Calculated properties

Task: estimate the r²SCAN result for NiZrHf (space group Ima2).
Answer: unscreened free-carrier plasma energy ħω_p 2.44 eV, minimum principal-axis bare plasma energy ħω_p,min 2.37 eV, lowest volume plasmon energy Ep 16.32 eV, −ε1/ε2 at 633 nm 0.34, total solar absorptance of an opaque surface 34 % and T_lum (film thickness 10 nm) 22 %

Task: estimate the r2SCAN+rVV10 result for ZrMgBa2S5 (space group Cmc2_1).
Answer: hole effective mass along the b axis 0.80 m₀, hole effective mass along [001] 1.9 m₀ and hole effective mass along the a axis 2.6 m₀

Q: What does r²SCAN give for Co8Mn3Si5 (space group Pm-3m)?
A: The Re(ε) at 633 nm is 11 and the imaginary part of the relative permittivity at 633 nm is 13.

Q: What does r2SCAN+rVV10 give for Cs2PoBr4Cl2 (space group I4/mmm)?
A: The electron eff. mass (ab plane) is 0.43 m₀ and the electron effective mass along [001] is 0.75 m₀.

Q: What does r2SCAN+rVV10 give for C7H6ClNS (space group P-1)?
A: The CBM effective mass is 6.30 m₀.

Task: estimate the r2SCAN+rVV10 result for NiSnTe4 (space group P2/m).
Answer: average volume per atom 26.9 A^3/atom

Q: What does r2SCAN shifted to the HSE06 gap give for merwinite (MgCa3Si2O8)?
A: The energy at which direct absorption first reaches 1 per micrometre is 7.24 eV, the calculated absorption threshold measured from the band-gap energy is 0.43 eV, the energy at which direct absorption first reaches 10 per micrometre is 7.80 eV, the 589 nm absorption coefficient due to k-conserving transitions is 0.00 per μm and the ideal PCE at 0.5 μm absorber thickness (direct transitions only) is 0.0 %.

Task: estimate the r²SCAN result for Ni4Sc3Y (space group R-3m).
Answer: hyperbolic window width 0.00 eV and avg. Im ε_inter for λ from 800 to 2500 nm 25

Q: What does r2SCAN+SOC give for Cs2CdHfS4 (space group Fddd)?
A: The spin splitting of the valence band is 0.00 meV, the linear-in-k valence-band spin-splitting parameter is 0.00 eV Å, the conduction-electron spin splitting is 0.00 meV and the spin-splitting strength α in the conduction band is 0.00 eV Å.

Task: estimate the r²SCAN result for AuAg2Sc3 (space group P4/mmm).
Answer: Re(ε) at 633 nm -2.7 and imaginary part of the relative permittivity at 633 nm 5.8

Task: estimate the r2SCAN+U shifted to the HSE06 gap result for Fe3VP4O16 (space group Pm).
Answer: refractive index along the b axis at 589 nm 1.91, 589 nm refractive index along an indicatrix axis inclined at 14° to a 1.94 and n (λ = 589 nm, E at 14° to c) 1.95

Task: estimate the r2SCAN+rVV10 result for Ca2As2Te (space group I4/mmm).
Answer: wavelength of the dip in reflectivity 410 nm and dip reflectivity R_dip 20 %

Task: estimate the r2SCAN+rVV10 result for Bi3SbAs4 (space group Pm-3m).
Answer: per-atom electron population of the occupied Sb(5p) states 2.8, normalized first moment of the occupied Sb 5p projected density of states about EF -3.52 eV, per-atom electron population of the occupied As(4s) states 1.8, normalized first moment of the occupied As 4s projected density of states about EF -10.63 eV, per-atom electron population of the occupied As(4p) states 3.6 and normalized first moment of the occupied As 4p projected density of states about EF -2.90 eV

Task: estimate the r²SCAN result for Sc4PdCu2Al (space group R-3m).
Answer: hyperbolic window width 0.00 eV and avg. Im ε_inter for λ from 800 to 2500 nm 30

Task: estimate the r²SCAN result for TaScC (space group Pmmn).
Answer: plasma frequency 3.37 eV, Fermi-surface rms average of vF 4.68 ×10⁵ m/s, ρλ 22.0 ×10⁻¹⁶ Ω m², ωp,min 1.71 eV, largest principal value of ωp 4.31 eV and resistivity scaling figure of merit ρλ for the best axis 12.8 ×10⁻¹⁶ Ω m²

Q: What does r²SCAN give for Rh4Mn3Sc (space group Im-3m)?
A: The L* value is 76, the CIE 1976 a* coordinate is 6, the CIELAB yellow-blue coordinate b* is 5 and the metric chroma C*ab is 8.

Q: What does r²SCAN give for K2PtH4 (space group P42/mnm)?
A: The EFG tensor eigenvalue Vzz for K is 0.72 ×10²¹ V/m², the potassium electric field gradient (EFG) asymmetry parameter is 0.00, the magnitude of the K quadrupole coupling constant is 1.04 MHz and the maximum potassium nuclear quadrupole resonance (NQR) frequency is 0.522 MHz.

Q: What does r2SCAN+U give for IrFe3Sr4O12 (space group P4/m)?
A: The Pugh ratio (K/G) is 1.94, the longitudinal acoustic velocity is 6.58 km s⁻¹, the transverse acoustic velocity is 3.64 km s⁻¹, the mean sound velocity vm is 4.06 km s⁻¹, the Debye temperature θD is 528 K and the κL,min is 1.5 W m-1 K-1.

Q: What does r²SCAN give for In2Au5Ba (space group Immm)?
A: The unscreened free-carrier plasma energy ħω_p is 4.95 eV, the minimum principal-axis bare plasma energy ħω_p,min is 4.62 eV, the lowest volume plasmon energy Ep is 10.46 eV, the −ε1/ε2 at 633 nm is 0.45, the total solar absorptance of an opaque surface is 32 % and the T_lum (film thickness 10 nm) is 24 %.

Task: estimate the r²SCAN result for Ga2Nb2Hf (space group P4/mbm).
Answer: plasma frequency 4.02 eV, Fermi-surface rms average of vF 4.18 ×10⁵ m/s, ρλ 13.4 ×10⁻¹⁶ Ω m², ωp,min 3.03 eV, largest principal value of ωp 5.48 eV and resistivity scaling figure of merit ρλ for the best axis 7.48 ×10⁻¹⁶ Ω m²

Task: estimate the r²SCAN result for Pd4HfMg2Sc (space group R-3m).
Answer: mean Bader atomic volume of scandium 10.7 Å^3, mean Bader atomic volume of magnesium 5.7 Å^3, mean Bader atomic volume of hafnium 13.7 Å^3 and mean Bader atomic volume of palladium 25.0 Å^3

Q: What does r2SCAN+rVV10 give for In2MgTlBr5 (space group Cmc2_1)?
A: The mean net atomic charge of Tl from Bader analysis is 0.63 e, the mean net atomic charge of Mg from Bader analysis is 1.71 e, the mean net atomic charge of In from Bader analysis is 0.71 e and the mean net atomic charge of Br from Bader analysis is -0.75 e.

Task: estimate the HSE06 result for Sn3K2Cl8 (space group C2/m).
Answer: calculated VBM–CBM gap 3.75 eV

Q: What does r²SCAN give for AlCu4S4 (space group I-42m) (remark: metallic, and in good metals electrons carry most of the heat)?
A: The Pugh ratio (K/G) is 2.51, the longitudinal acoustic velocity is 5.23 km s⁻¹, the transverse acoustic velocity is 2.67 km s⁻¹, the mean sound velocity vm is 2.99 km s⁻¹, the Debye temperature θD is 346 K and the κL,min is 0.89 W m-1 K-1.

Task: estimate the r²SCAN result for Zr10AlSnSb4 (space group I422).
Answer: stiffness matrix element C11 223 GPa, stiffness matrix element C12 92.1 GPa, stiffness matrix element C13 61.3 GPa, stiffness matrix element C33 189 GPa, stiffness matrix element C44 41.6 GPa and stiffness matrix element C66 80.1 GPa

Q: What does r²SCAN give for the 193Ir nuclear gamma resonance (NGR) spectrum of Zn16IrY2 (space group R3m)?
A: The isomeric shift of iridium referred to Ir metal is -0.74 mm/s.

Q: What does r2SCAN+rVV10 give for In3FrCl8 (space group P-3m1)?
A: The electron eff. mass (ab plane) is 0.42 m₀ and the electron effective mass along [001] is 0.95 m₀.

Task: estimate the r2SCAN+rVV10 result for ZrRb2Cl4F2 (space group C2/m).
Answer: mean net atomic charge of Rb from Bader analysis 0.89 e, mean net atomic charge of Zr from Bader analysis 2.62 e, mean net atomic charge of Cl from Bader analysis -0.72 e and mean net atomic charge of F from Bader analysis -0.76 e

Task: estimate the r²SCAN result for Nb4BSe5 (space group C2/m).
Answer: Nb 4d contribution to N(EF) in states per eV per Nb atom 0.36, B 2p contribution to N(EF) in states per eV per B atom 0.029 and Se 4p contribution to N(EF) in states per eV per Se atom 0.096

Q: What does r2SCAN+rVV10 give for SrKP (space group Pnma)?
A: The average volume per atom is 33.5 A^3/atom.

Q: What does r²SCAN give for Pt2TiHf (space group Amm2)?
A: The magnitude of the Ti quadrupole coupling constant is 5.79 MHz and the maximum titanium nuclear quadrupole resonance (NQR) frequency is 1.12 MHz.

Task: estimate the r²SCAN result for InAgSr3 (space group Cmcm).
Answer: average volume per atom 36.5 A^3/atom